Within GGA-PBEsol, the neutral point defect Sb_Ga (next to 1 P and 3 Sb) in Ga3Al2P2Sb3 (R3m, No. 160) (30-atom simulation cell) (remark: doubtful: the average over energy may be far from the value at the Fermi level itself, and can even change the other way) is found to have a DOS near EF (about ±0.4 eV) of 0.117 states/eV per atom.
Within rev-vdW-DF2, the neutral point defect V_Hf in HfSe5 (Cmcm, No. 63) (36-atom simulation cell) (remark: doubtful) is found to have a net spin magnetization integrated over the cell of 0.159 Bohr magnetons and a max. atomic spin moment ms of 0.010 Bohr magnetons.
Zr3Cr2N5 (C2/m, No. 12) was studied in HSE06, where its calculated band gap equals 0.0 eV.
A (11-20) film of PtFeO2 (about 8 Å thick (on the ordered crystal's own axes), with Cr for the outermost Fe) was studied in HSE03, where its calculated band gap equals 0.0 eV.
The (10-11) surface of BaV2F6 (P-31m) (14.3 Å film) was studied in r²SCAN (remark: not the ground state), where its E_vac − E_CBM equals 1.5 eV.
Within GGA-PBEsol, the (100) surface of CsCo3O6 (C2/m) (9.4 Å film) is found to have a net magnetization of 0.2 μ_B/atom.
Within GGA-PBEsol, a (101)-oriented slab of Mg3AuAg2 (approx. thickness: 9 Å, orientation: {310} (parent cubic basis), substitution: Cu for outermost Ag) is found to have a work function of 3.7 eV.
wolfram was studied in optB88-vdW, where its DOS near EF (about ±0.4 eV) equals 0.484 states/eV per atom.
cobalt metal (P6/mmm, No. 191) was studied in TM, where its net magnetization equals 1.7 μ_B/atom. When Co (α) is measured, the saturation moment per atom is 1.71 μB.
The point defect Cd_Al (next to 6 Al and 6 Rh) in Rh2Al5 (P6_3/mmc, No. 194) (1 out of 20) was studied in GGA-PBEsol, where its DOS near EF (about ±0.4 eV) equals 0.250 states/eV per atom.
Bi substituting for Ag in Ag2HgSnSe4 (Pmn21) (1 in 8) was studied in mBJ, where its calculated largest energy gap near the Fermi level equals 0.548 eV and its calculated HOMO-LUMO energy gap ΔEHL equals 0.548 eV.
Within PBEsol+DMFT, ScHfRuIr (Imm2) is found to have a long-time d-shell moment in the paramagnet (maximum over sites) of 0.046 Bohr magnetons, a largest instantaneous d-shell moment m_inst of 1.440 Bohr magnetons and a quasiparticle mass renormalization of 1.061.
Within HSE06, PdAuSn6Sb2 (C2) (remark: doubtful) is found to have a DOS near EF (about ±0.2 eV) of 0.348 states/eV per atom.
Within r²SCAN, CdAl4Sb4S (11-20) (R3m, No. 160) (slab thickness = 8.7 Å) is found to have an ionization potential (IP) of 5.3 eV.
Within HSE06, WRu2Zn (110) (Fm-3m, No. 225) (slab thickness = 6.4 Å) (remark: doubtful) is found to have a DOS near EF (about ±0.2 eV) of 0.704 states/eV per atom.
Within LDA, the neutral point defect Li_i in SrGeN2 (P2_1/c, No. 14) (32-atom simulation cell) (remark: doubtful: the moment doesn't fit the electron count, so bands are partly filled on this k-mesh) is found to have a net spin magnetization integrated over the cell of 0.888 Bohr magnetons and a max. atomic spin moment ms of 0.175 Bohr magnetons.